Calculated properties

- ordered YGa$_{0.5}$Al$_{0.5}$N$_{2}$ (Cm, monoclinic), (010) slab, film 7.0 angstroms in thickness: DFT (PBEsol) IP 3.69 eV
- indium gallium antimonide InGa$_{2}$Sb$_{3}$ (Cm, monoclinic), (010) slab, film 6.7 angstroms in thickness: DFT (PBE) conduction band minimum below the vacuum level 4.48 eV
- HfSSe (C2/m), sheet, 2 layers: r²SCAN+D3(BJ) effective mass of electrons 0.37 m_0
- ordered MoS$_{1.5}$Te$_{0.5}$ (P3m1, trigonal), neutral native S interstitial (S$_{\mathrm{i}}$), pure-element reservoirs, 24-atom supercell: SevenNet-l3i5+D3(BJ) (machine-learned potential) E$_{f}$ 0.66 eV
- VFeS$_{2}$Te$_{2}$ (Cm, monoclinic): vdW-DF-C09 electronic DOS in a window of about ±0.2 eV centered on the Fermi energy 0.519 states/eV per atom, spin polarization around the Fermi energy -3.92 %, maximum atom-resolved spin moment 1.089 Bohr magnetons
- vacancy-ordered double perovskite cesium tin(IV) bromide: DFT (PBE) computed E$_{g}$ 1.45 eV
- HfPtBi (I4mm): DFT (PBE) single-crystal elastic constant C13 59.08 GPa, single-crystal elastic constant C33 98.95 GPa, single-crystal elastic constant C44 22.25 GPa, Voigt-Reuss-Hill Poisson ratio ν$_{VRH}$ 0.339, v$_{L}$ (polycrystal) 2.966 km/s, transverse elastic wave velocity in the polycrystal 1.466 km/s
- lithium magnesium manganese oxide LiMg$_{2}$Mn$_{3}$O$_{8}$ (R3m, rhombohedral): DFT (PBEsol) electronic DOS in a window of about ±0.4 eV centered on the Fermi energy 0.223 states/eV per atom, spin polarization around the Fermi energy -85.76 %, maximum atom-resolved spin moment 2.493 Bohr magnetons
- ordered Mg$_{0.5}$Zn$_{0.5}$O (P3m1, trigonal), (11$\bar{2}$0) slab, film 6.6 angstroms in thickness: PBE+D3 IP 5.56 eV
- NbW2Mo (Imm2), (010) surface, 4.5 Å film: rev-vdW-DF2 (remark: doubtful: it includes the strain energy of another functional's geometry) γ$_{surf}$ 3.13 J/m^2
- platinum nickel silicide Pt$_{3}$Ni$_{5}$Si$_{8}$ (Pm, monoclinic), Ni-site Mn (Mn$_{\mathrm{Ni}}$) (site 5 of 5), 1/10 substitution: MACE-MPA-0 (machine-learned potential) substitution energy 0.28 eV
- HgCd$_{2}$S$_{2}$Se (P3m1, trigonal), (11$\bar{2}$0) slab, film 6.4 angstroms in thickness: DFT (PBE) IP 5.72 eV